Computed values

| crystal | case | method | breaking O-C bond distance at the TS [Å] | abs(ν_imag) at the TS, rigid slab [1/cm] | net charge on the adsorbate at the saddle point (Bader partitioning) [e] | ΔZPE‡ (forward) [eV] |
|---|---|---|---|---|---|---|
| surface reaction cyclo[CH(O)CH2CH2CHCHCH](ads) → chd(ads) + O(ads) on Rh(111) | chd: 1,3-cyclohexadiene | rev-vdW-DF2 | 2.02 | 394 | -0.60 | -0.08 |